First-principles data

| compound | space group | system | theory | remark | result |
|---|---|---|---|---|---|
| zinc-blende SiGe | F-43m | B on Ge's site next to interstitial F, an ordered alloy | HSE06 | B_Ge–F_i can rearrange into a lower defect; F_i can rearrange into a lower defect | binding energy E$_{b}$ for n-type limit, E$_{F}$ = E$_{c}$ (energy cost of separating the pair) -0.29 eV |
| Y$_{5}$Ge$_{3}$ | P6$_{3}$/mcm, No. 193 | single gallium impurity atom | r2SCAN | it replaces Ge | ΔH$_{sol}$ at saturation -0.02 eV; solute misfit volume 2.9 Å³ per solute atom |
| Ca$_{3}$In$_{2}$Si$_{3}$O$_{12}$ garnet | - | Va$_{Si}$ center | r²SCAN with HSE06 band edges | further charges may be stable | transition level (4−/3−) above E$_{v}$ 4.05 eV; transition level (4−/3−) below E$_{c}$ 1.61 eV |
| baddeleyite-type HfO$_{2}$ | - | Zr$_{Hf}$–Ta$_{Hf}$ pair | PBE0 | - | binding energy E$_{b}$ for Ta$_{Hf}^{•}$ + Zr$_{Hf}^{×}$ → (Ta$_{Hf}$-Zr$_{Hf}$)$^{•}$ (energy cost of separating the pair) 0.01 eV; binding energy E$_{b}$ for Ta$_{Hf}^{×}$ + Zr$_{Hf}^{×}$ → (Ta$_{Hf}$-Zr$_{Hf}$)$^{×}$ (energy cost of separating the pair) 0.01 eV; binding energy E$_{b}$ for Ta$_{Hf}$′ + Zr$_{Hf}^{×}$ → (Ta$_{Hf}$-Zr$_{Hf}$)′ (energy cost of separating the pair) 0.03 eV |
| Ni$_{4}$Al$_{3}$Ge (01$\bar{1}$2) surface | R3, No. 146 | top layer Al, then NiAl | r2SCAN | - | WF 4.63 eV |
| melilite-type Na$_{2}$LiBe$_{2}$F$_{7}$ (100) surface | - | top layer F, then Na, from the bulk band edges | r2SCAN | - | IP 9.70 eV |
| wurtzite AlN | - | Mg$_{Al}$–C$_{N}$ pair | HSE06 | C_N–Mg_Al(+5) can rearrange into a lower defect; C_N–Mg_Al(+5) may not be converged; shallow levels aren't counted | most positive stable net charge 5 e |
| CaCo$_{2}$Ge$_{2}$ (103) surface | I4/mmm, No. 139 | top layer Co, then Ge | r2SCAN | - | surface energy 1.16 J/m² |